crystal	space group	theory	result
Ag4Si	#114	r2SCAN meta-GGA	mean Bader charge (Ag) -0.04 e; mean Bader charge (Si) 0.18 e
RuMn2Sr3O9	#164	r2SCAN+U	mean Bader charge (Sr) 1.63 e; mean Bader charge (Mn) 1.94 e; mean Bader charge (Ru) 2.09 e; mean Bader charge (O) -1.21 e